Simulation summary

the reaction GeH$_2$FCl(g) + e⁻ → GeHFCl⁻(g) + H(g) was studied in ωB97M-V//ωB97X-D3(BJ) (remark: not checked against measurements), where its thermodynamic threshold (T = 0 K) equals 0.56 eV.

Within ωB97M-V without VV10//ωB97X-D3(BJ), gaseous Mo(CO)5(N2) (name: pentacarbonyl(dinitrogen)molybdenum) (remark: not checked against measurements) is found to have a mean static electronic polarisability of 21.2 Å³.

An O atom (bonded to 3 Ga; 3.27 Å from the defect) at an O vacancy (charge 0; the missing O was bonded to 3 Ga; nearest metals Ga at 1.5 Å, Ga at 1.6 Å, Ga at 2.3 Å, In at 3.1 Å and Ga at 3.4 Å) in a-In-Ga-O (cation ratio In:Ga = 1:5) was studied in LAK on r2SCAN geometries (remark: such values missed their lab check; a learned potential made the glass), where its C_Q (e²qQ/h) of ¹⁷O equals 4.37 MHz.

Within harmonic transition-state theory on RPBE//rev-vdW-DF2, the surface step cyclo[CH$_2$CH$_2$CH$_2$CH$_2$CH]* → cyclo[CH$_2$CH$_2$CH$_2$CHCH]* + H* on the Ru/Si-terminated CsCl-type RuSi(110) surface is found to have a log10 of the rate constant of the forward reaction in s⁻¹ at 200 °C of 5.8, a log10 of the rate constant of the forward reaction in s⁻¹ at 300 °C of 7.1, a log10 of the rate constant of the forward reaction in s⁻¹ at 400 °C of 8.0 and a log10 of the reverse rate constant in s⁻¹ at 300 °C, per site at unit coverages of 6.6.

The reaction P(SiH3)3(g) + Cl* → P(SiH3)2* + SiH3Cl(g) (exchange with a surface group; the two bonds swap partners) at a surface Si atom on Si(111):Cl (in-plane supercell area of 1.15 nm²) was studied in r2SCAN+rVV10, where its newly formed P–Si bond distance in the final state equals 2.29 Å.

A free-standing (110) slab, 1.09 nm thick, of Ir (iridium) (space group #225) (8 monolayers) was studied in PBEsol on rescaled r2SCAN geometries (remark: not checked against measurements), where its energy ΔE above the bulk crystalline phase (T = 0 K) equals 0.539 eV per atom and its excess energy per unit nominal surface area at 0 K equals 3.32 J m-2.

Ni(CH3N(CH3)CH2C(CH3)O) adsorbed on Ni-terminated δ-Ni2Si(100) (axes b < a < c) was studied in rev-vdW-DF2 (remark: this method missed its lab check), where its formation energy referenced to solid Ni and gas-phase CH$_4$, H$_2$O, NH$_3$ and H$_2$ equals 3.39 eV.

The Ga vacancy at the As-core 30° Shockley partial in GaAs (gallium(III) arsenide) (space group #216) (Burgers vector 1/6⟨112⟩, line along ⟨110⟩, glide plane (111), core structure: glide set, with its core atoms paired along the line, one defect per 16.0 Å of line) was studied in r2SCAN (remark: not checked against measurements), where its bulk defect level (+1/-1) above E$_v$ equals 0.19 eV, its bulk defect level (-1/-2) above E$_v$ equals 0.30 eV and its bulk defect level (-2/-3) above E$_v$ equals 0.53 eV.

Within r2SCAN-D4//ωB97X-D3(BJ), the gas-phase DEA pathway of Zr(CF$_3$)Cl$_3$ with ZrCl$_3$⁻ as the ionic fragment and CF$_3$ as the neutral fragment (remark: not checked against measurements; a ground state's spin is unsure) is found to have a thermodynamic threshold (T = 0 K) of 1.38 eV.

the reaction Al(N(CH3)2)(EtCp)* → Al(N(CH3)2)* + (EtCp)* on Al/Ni-terminated NiAl(110) was studied in RPBE//rev-vdW-DF2 (remark: no saddle, as the path falls straight to the products), where its E$_a$ along the proposed path (from the adsorbed reactant) equals 1.28 eV.

The reaction Zr(hfac)2* + F* + Hhfac(g) → Zr(hfac)3* + HF(g) at a top Zr atom (originally bonded to 6 F) on ($\bar{1}$11) face of β-ZrF$_4$ (surface area of 1.80 nm² per cell) was studied in ωB97M-V//r2SCAN+rVV10 (remark: not checked against measurements; a state may be metastable), where its energy change on ligand uptake equals -0.14 eV.

The reaction [C2H3O2]* + Ru(acac)2(CO)2 → [C2H3O2]Ru(acac)2(CO)* + CO (Ru(acac)2(CO)2 = bis(acetylacetonato)dicarbonylruthenium) at a full inhibitor layer of acetic acid (bound by AcOH + OH* → C2H3O2* + H2O; 3.4 per nm²) on a-SiO$_2$ with a surface OH coverage of 4.1 per nm² (A = 1.45 nm² per cell) was studied in optB88-vdW//r2SCAN+rVV10 (remark: not checked against measurements; an unconfirmed saddle; crowded by its periodic images; one patch of a glass that a learned potential made; the slab has a lower form), where its activation barrier from the adsorbed state equals 2.42 eV.

Within r2SCAN, Mo (space group Im-3m) (in tension along [221], other stresses relaxed) is found to have a lowest normal-mode frequency of a small supercell at tensile strain ε = 15% (centre-of-mass translations omitted, negative for an unstable mode) of 3.04 THz and a lowest normal-mode frequency of a small supercell at tensile strain ε = 20% (centre-of-mass translations omitted, negative for an unstable mode) of 1.31 THz.

Within HSE06 on r2SCAN geometries, an O atom (bonded to 2 In and 2 Zn; 2.80 Å from the defect) (the higher in coupling of 2 such) at an O vacancy (charge +2; the missing O was bonded to 1 Ga and 3 Zn; nearest metals Ga at 1.8 Å, Zn at 2.0 Å, Zn at 2.2 Å, Zn at 2.7 Å and In at 3.6 Å) in amorphous In-Ga-Zn oxide (In:Ga:Zn = 2:1:2) (remark: such values missed their lab check; a learned potential made the glass) is found to have a C_Q (e²qQ/h) of ¹⁷O of 3.56 MHz.

the polar Pca2₁ phase of HfO$_2$ with 6.25 cat.% Nd and compensating vacancies on 1.56% of O sites ((001) film with ε$_{xx}$ = ε$_{yy}$ = -2% in the film plane, one quasirandom Hf$_{30}$Nd$_2$O$_{63}$ supercell, monodomain, index 1 for the long axis, index 3 for the polarization direction relative to fluorite) was studied in r2SCAN+rVV10 (remark: not checked against measurements), where its C$_{44}$ equals 95 GPa, its C$_{55}$ equals 95 GPa and its C$_{66}$ equals 138 GPa.

Within LDA on r2SCAN+rVV10 geometries, an unsupported 8-cation-layer (011) slab cleaved from ferroelectric o-HfO$_2$ (Pca21) (polar axis c, in-plane lattice relaxed, with areas as cut, with 1 × (OH⁻ added on the positive face and H⁺ added on the negative face) per 37 Å² cell) (remark: not checked against measurements; sensitive to the arrangement of H) is found to have a vacuum-level shift on going from the negatively to the positively polarised face of 0.84 eV.